r2SCAN meta-GGA predicts that Sc3PdO (space group Cmcm) has a position of the reflectivity dip of 390 nm and a minimum reflectance of the dip of 26 %. r2SCAN+rVV10 predicts that C14H6BiClN2O4 (space group P-1) has a stiffness matrix element C$_{45}$ of 3.4 GPa, a stiffness matrix element C$_{46}$ of 2.0 GPa and a stiffness matrix element C$_{56}$ of -0.3 GPa. r2SCAN meta-GGA predicts that CaNiCN (space group P4/nmm) has a position of the reflectivity dip of 610 nm and a minimum reflectance of the dip of 31 %. r2SCAN meta-GGA predicts that TiNi7 (space group Fm-3m) has a site-resolved magnetic moment (Ti) of -0.14 Bohr magnetons. r2SCAN+rVV10 gives C$_{22}$H$_{20}$Ag$_{2}$F$_{6}$N$_{4}$O$_{6}$S$_{2}$ (space group P$\bar{1}$) an average atomic basin volume of fluorine from Bader analysis of 14.8 Å3. r2SCAN meta-GGA gives Ba$_{2}$CrUS$_{6}$ (space group C2/m) a Cr-site μ$_{spin}$ magnitude (incl. SOC) of 2.67 Bohr magnetons and a U-site μ$_{spin}$ magnitude (incl. SOC) of 1.04 Bohr magnetons. r2SCAN+U shifted to the HSE06 gap gives Mn3VO6 (space group Cmc21) a direct absorption onset at α = 1 μm⁻¹ of 3.08 eV, a calculated absorption onset energy minus bandgap of 0.11 eV, a direct absorption onset at α = 10 μm⁻¹ of 3.56 eV, an optical absorption coefficient for vertical transitions at a wavelength of 589 nm of 0.00 per μm and a η$_{max}$ of an ideal 0.5 μm thick solar cell (direct transitions only) of 3.1 %. r2SCAN meta-GGA predicts that YScMg$_{2}$ (space group P4/mmm) has an E$_{f}$ of -0.07 eV/atom.